Computed values

Compound	Symmetry	System	Theory	Remark	Result
single In-for-Si substitution 2.6 Å under the mixed Si–Ti termination of Ti5Si3(0001)	-	-	BEEF-vdW on rescaled rev-vdW-DF2 geometries	the same calculation in rev-vdW-DF2 missed its lab check on pure metals; reference state: run without spin, though it may be magnetic	segregation energy (from the like site 5.1 Å deep, negative if this site is favored) -0.08 eV
3C-gallium(III) phosphide	-	antisite gallium on the phosphorus sublattice, overall spin moment 2 μB when the defect charge is 0, 1 μB when it is -1	DFT-r2SCAN	the spin is unsure; such barriers missed their lab check, and real ones can be far lower	Marcus capture barrier (electron capture at charge 0) 1.19 eV; Marcus capture barrier (hole capture at charge -1) 0.17 eV
cleavage of one H atom from adsorbed SiH2Br2 to form SiHBr2* and H* on the Sc/Si termination of ScSi(010) (axes chosen so that c < a < b)	-	-	RPBE//rev-vdW-DF2	it probably has a faster way to split; further bonds break past the saddle	energy of the transition state relative to the gas-phase reactant -1.53 eV
gallium(III) nitride	P63mc	Zn on Ga's site at the threading edge (a-type) dislocation, Burgers vector 1/3⟨11-20⟩, line along [0001], glide plane (1-100), core structure: 5/7 ring, one defect per 10.4 Å of line	HSE06 on r2SCAN geometries	the same calculation in r2SCAN missed its lab check in Si	binding energy to the dislocation (positive if they attract, Fermi level 1.6 eV above the valence band) 1.42 eV; binding energy to the dislocation (positive if they attract, Fermi level 2.8 eV above the valence band) 0.56 eV
baddeleyite-type hafnia	-	rhodium on the hafnium site, charge -2, spin 1/2, about C1 symmetry, nucleus: O with 2 Hf at 2.00 to 2.09 Å and 1 Rh at 2.12 Å, 2.12 Å from the atom with the most spin	r2SCAN on HSE06 geometries	in a test radical the isotropic part was over 25% off the all-electron value	isotropic ¹⁷O hyperfine coupling a -20.4 MHz; axial ¹⁷O hyperfine coupling b (A∥ = a + 2b) -2.00 MHz
IGZO	P2/m	osmium on the gallium site, Ga and Zn ordered in rows, charge 0, spin 3/2, about Cs symmetry, nucleus: Zn with 4 O at 1.96 to 2.01 Å, 3.54 Å from the atom with the most spin, mean of 2 alike	r2SCAN on HSE06 geometries	the sign means little, as η is near 1	quadrupole coupling eQVzz/h of ⁶⁷Zn 6.12 MHz
amorphous oxide of In and Zn in the atomic ratio 1:1	-	Zn atom (bonded to 4 O; 3.85 Å from the defect) at an O vacancy holding two H (charge 0; as two H on metals; the missing O was bonded to 3 In and 1 Zn; nearest metals Zn at 1.9 Å, In at 2.1 Å, In at 2.2 Å, In at 2.8 Å and In at 3.0 Å)	DFT-r2SCAN	such values missed their lab check; a learned potential made the glass; the sign means little, as η is near 1	quadrupole coupling C_Q of ⁶⁷Zn -17.3 MHz; field-gradient asymmetry η 0.99
AlH2I adsorbed on Al-terminated NiAl(100)	-	-	rev-vdW-DF2	this method missed its lab check on binding energies	harmonic free energy of adsorption at 10 Pa (200 °C) -1.51 eV; harmonic free energy of adsorption at 10 Pa (300 °C) -1.24 eV; harmonic free energy of adsorption at 10 Pa (400 °C) -0.97 eV
amorphous oxide of In and Ga in the atomic ratio 1:5	-	Ga atom (bonded to 4 O; 3.56 Å from the defect) at interstitial H (charge -1; as H on metal; nearest metals Ga at 1.9 Å, In at 1.9 Å, Ga at 3.0 Å, Ga at 3.2 Å and Ga at 3.5 Å)	LAK on r2SCAN geometries	such values missed their lab check; a learned potential made the glass; usually not the lowest form at this charge	quadrupole coupling C_Q of ⁷¹Ga 20.6 MHz
one adsorbed Si atom on the bare (110) surface of GaAs	-	-	transition-state theory on rev-vdW-DF2 with r2SCAN+rVV10's prefactor	the same calculation in r2SCAN+rVV10 missed its lab check on barriers; the adatom is metastable, as it's lower once it enters or rearranges the surface	rate per path of hopping in the easiest direction (25 °C) 36000 s⁻¹; rate per path of hopping in the easiest direction (100 °C) 1.5e+06 s⁻¹; rate per path of hopping in the easiest direction (250 °C) 1.1e+08 s⁻¹; rate per path of hopping in the easiest direction (400 °C) 1.1e+09 s⁻¹
zinc sulphide(10-10) slab	P63mc	WZ, 19.8 Å slab, (1×1) relaxed, cut through a 2.20 Å layer gap, Zn+S termination on each face, S site 1.24 Å below the top atom	DFT-r2SCAN	-	outward displacement from the bulk site -0.01 Å; lateral displacement from the bulk site 0.01 Å; Bader charge -0.93 e; shortest S-Zn distance 2.286 Å
In dangling bond (back-bonded to two P and one O) near the Al2O3/In-terminated InP(001) interface	-	0.4 Å into the InP from interface 2, the lower cation-terminated (001) face of InP against Al2O3, total charge +1, reaction: In-H + H in a bond of the channel → bare In + H2	DFT-r2SCAN	one path at one site in one model; the bonds that change differ from those named; the reactants have a lower arrangement; not checked against measurements	energy of the initial state relative to the neutral dangling bond alone, H2 in the gas and a hole at the valence edge of InP -0.48 eV
amorphous InGaZnO4 capped with amorphous SiO2	-	Ga vacancy with added 2 H (charge -1; 2.4 Å into the amorphous InGaZnO4 from the interface; nearest its centre are H at 1.3 Å, H at 1.4 Å and O at 1.6 Å) in a stack	PBEsol on HSE06 geometries	atoms' shifts narrowly missed their lab check; one small model of the interface; includes a wider rearrangement of the stack; atoms move off their sites	initial-state In 3d binding-energy shift caused by the defect (one atom 3.5 Å from the defect's centre) -0.19 eV; initial-state O 1s binding-energy shift caused by the defect (one atom 3.8 Å from the defect's centre) -0.56 eV; initial-state O 1s binding-energy shift caused by the defect (one atom 3.9 Å from the defect's centre) 0.05 eV; initial-state In 3d binding-energy shift caused by the defect (one atom 4.0 Å from the defect's centre) -0.15 eV; initial-state O 1s binding-energy shift caused by the defect (one atom 4.1 Å from the defect's centre) -0.75 eV; initial-state O 1s binding-energy shift caused by the defect (one atom 4.2 Å from the defect's centre) 0.43 eV
gas-phase dissociative ionization e⁻ + MoCl2(NCMe)2 → MoCl(NCMe)2 + Cl⁺ + 2 e⁻	-	NCMe: acetonitrile	PBE0-D3(BJ)//ωB97X-D3(BJ)	not checked against measurements	thermochemical threshold energy at 0 K 15.87 eV
Si(100)-(2×1) passivated with one F per dimer atom (two per dimer)	-	etch step Cl(g) → Cl (on its neighbour Si), with none of the surface's bonds parted (the first reaction of Cl• near the Si-Si back bond of (*Si)2SiF2; once the site has reacted with 1 F2), A = 1.18 nm² per surface cell	r2SCAN+rVV10	this method missed its lab check on barriers; a barrierless path may exist; a lower path may exist; another bond may react more easily; its electronic state is in doubt; semilocal DFT tends to lower or remove radicals' barriers; the etchant has already bound at the start; the path was followed in a higher electronic state; the saddle covers only part of the step; the saddle may be that of another motion	reverse barrier 0.17 eV
diffusive transport of silver along the Rh(111)/TiN(111) coincidence interface (TiN terminated by Ti)	-	16:13 coincidence cell, rotation angle 13.9°, TiN strained by -0.4% and -0.4%	DFT-r2SCAN	this method missed its lab check; an idealized interface; metastable, as the host can rebuild around the defect	activation energy including any defect formation (along [-101]) 3.14 eV; activation energy including any defect formation (along [1-21]) 3.14 eV; activation energy in the easiest direction minus the bulk's -0.32 eV; activation energy in the easiest direction minus the bulk's, plus the segregation energy -0.67 eV
B4 zinc(II) oxide	-	iron interstitial, charge state +2, 4 unpaired electrons, free-carrier scattering neglected, defect concentration 1 × 10²⁰ cm⁻³, directionally averaged	PBEsol (partly with r2SCAN force constants) + T-matrix and Boltzmann transport	the same calculation in r2SCAN missed its lab check on dopants that give free carriers; the defect's scattering is probably a little low; leaves out scattering by the defect's spin or reorientation; sensitive to a small gap between the defect's levels	reduction of the lattice thermal conductivity at 300 K 42 %; added thermal resistivity at 300 K 16 m K/kW
isolated Zn adatom at the A-type step (square microfacet) of Ru(0001)	-	-	transition-state theory on r2SCAN+rVV10 with PBEsol's prefactor	this method missed its lab check on barriers; the slab's magnetism may be an artefact	rate per path of hopping on the terrace (25 °C) 4.4e+10 s⁻¹
In-doped polar orthorhombic ZrO2 (Pca2₁) with In on 6.25% of cation sites and charge-compensating vacancies on 1.56% of O sites	-	(001) film, ε_xx = ε_yy = +2%, single SQS cell (Zr30In2O63), lowest unconstrained switching pathway found, 32 f.u. switched	r2SCAN+rVV10	the saddle is unconfirmed	volume per cation site (at the transition state) 35.28 Å³; calculated band gap (at the transition state) 3.8 eV
diffusion of Ru along a Σ9 (114)[1-10] symmetrical tilt grain boundary in body-centred cubic Mo	-	-	DFT-r2SCAN	this method missed its lab check	segregation energy from its most stable site in bulk Mo (negative if bound) -1.17 eV
near-interfacial V_O defect with one H atom added, a-HfO2 on a-InGaZnO4	-	depth in a-HfO2 = 1.1 Å, relative to interface 1	DFT-HSE06	one site in one model; the defect moves or rebonds away from this site; a lower state of another sort isn't counted; a lower structure may be missing; the passivant doesn't stay bonded at the defect; its depth differs with its charge; not checked against measurements	binding energy (positive if bound) relative to a free H atom (charge +2 before and after) -0.23 eV
amorphous Zr2Al2O7 network	-	one Ar atom, at one cell's bottleneck, in a ring of 6 Zr and 6 O atoms, centred 1.05 Å from the nearest atom of the undisturbed glass, closest contact Ar to O 2.49 Å	r2SCAN+rVV10	a learned potential made the glass; bonds of the glass change; one of the path's saddles is unconfirmed, so the barrier may be too low; a lower path may be missing	length of the hop over the barrier 3.2 Å; largest net move of an atom of the glass in the hop over the barrier 1.6 Å; barrier of that single hop from its shallower side (at coarser settings) 2.20 eV; barrier of that single hop from its deeper side (at coarser settings) 2.58 eV
reaction Ir(C2H4)2(Cp)* + O* → Ir(cyclo[CCHCHCHCH])(C2H4)2* + OH* on Ir(111)	-	-	harmonic transition-state theory on r2SCAN+rVV10//rev-vdW-DF2	the same calculation in rev-vdW-DF2 missed its lab check on barriers; an adsorbate's ring lies on the surface, and has nearly left its metal; a lower path, on which other bonds change too, may exist	log10 of the backward rate constant in s⁻¹ (300 °C, per site at unit coverages) -15.9
OH-terminated α-cristobalite SiO2(101) bearing 4.9 single Si–OH groups per square nanometer	-	Si atom (in C3H9ClSbSiTe; bonded to 3 C and Te) of the adsorbed product of the step O-SbCl2* + Te(SiMe3)2 → O-SbCl(Te(SiMe3))* + SiMe3Cl (earlier: SbCl3 binds at O-H and loses Cl as HCl), θ = 0.61 nm⁻²	r2SCAN ΔSCF on r2SCAN+rVV10 geometries	its lab check passed, but had no case like this; the product may have lower forms; less sure, as electrons probably drifted into a level that the hole pulls down	core-level Si 2p3/2 binding energy (from the vacuum level of the adsorbate-free surface, calibrated to one measured line) 105.78 eV; core-level Si 2p3/2 binding-energy shift (relative to the substrate's own line) -2.86 eV; final-state (screening) part of the Si 2p3/2 shift (relative to the substrate's own line) -0.94 eV